Task: estimate the PET-MAD-S 1.6 (machine-learned potential) result for a V_N× center in HfN₂Zr (space group #187) (relative to the pure elements, supercell of 36 atoms).
Answer: energy of formation 3.8 eV

Experimentally, Te (P3121) has an ionisation energy of 4.9 eV (photoemission threshold).
Q: What does DFT-HSE06 give for the (0001) surface of trigonal Te (space group P3121) (11.9 Å film)?
A: The valence band maximum below the vacuum level is 5.4 eV.

Task: estimate the DFT-HSE06 result for Sn2GeSi (space group P-4m2).
Answer: computed widest gap in the density of states around E_F 0.776 eV and computed energy separation between the highest filled and lowest empty states 0.776 eV

Task: estimate the DFT-PBEsol result for the Cd₄S₂Se₃Zn (100) surface (space group #44) (8.3 Å slab).
Answer: surface energy γ 0.4 J m-2

Q: What does DFT-PBE give for a Ge_Tl center in Bi₂Tl (space group #191) (1 in every 12 substituted)?
A: The substitutional energy is 1.0 eV.

Q: What does DFT-PBE give for the (100) surface of LaPt2GeSi (space group P4/nmm) (8.7 Å film)?
A: The density of states N(E) averaged over approximately E_F ± 0.2 eV is 0.370 states/eV per atom.

In the lab, ZrO2 (phase not stated) shows an electron affinity of 2.5 eV.
Task: estimate the DFT-PBE result for the zirconium oxide (100) surface (space group #137) (9.0 Å slab).
Answer: electron affinity 2.1 eV

Task: estimate the PET-MAD-S 1.6+D3(BJ) (machine-learned potential) result for Sn2GeSi3N8 (space group Pm).
Answer: enthalpy of formation -0.5 eV atom⁻¹

Q: What does DFT (LDA) give for orthorhombic nickel monogermanide (space group #62)?
A: The density of states N(E) averaged over approximately E_F ± 0.2 eV is 0.276 states/eV per atom.

Q: What does PBE+rVV10L give for ZnSiO3 (space group C2/m)?
A: The conduction-band effective mass is 0.38 m0.

Q: What does DFT-r2SCAN give for a V_Zn× center in Mg₅O₆Zn (space group #38) (supercell of 48 atoms) (remark: doubtful)?
A: The total spin moment per cell is 1.984 Bohr magnetons.

Q: What does PBE+U give for Na₂O₆TaV (space group #146)?
A: The computed E_gap is 2.1 eV.

Q: What does DFT-r2SCAN give for LiMnNaO₈Ta₃ (space group #160)?
A: The maximum local spin moment is 4.281 Bohr magnetons.

Q: What does SevenNet-l3i5 (machine-learned potential) give for AuCu₃Pb₂Zr₃ (space group #189)?
A: The mean atomic volume is 19 Å3/atom.

Q: What does DFT-PBE give for the (11-20) surface of InAlBi2 (space group R-3m) (8.5 Å film)?
A: The average nearest-neighbor distance is 2.961 Å, the height difference between the highest and lowest nuclei in the film is 7.277 Å and the shortest interatomic distance d_min is 2.884 Å.

Q: What does DFT-PBE give for the orthorhombic tungsten diphosphide (010) surface (11.2 Å slab)?
A: The average nearest-neighbor distance is 2.291 Å, the height difference between the highest and lowest nuclei in the film is 10.22 Å and the shortest interatomic distance d_min is 2.156 Å.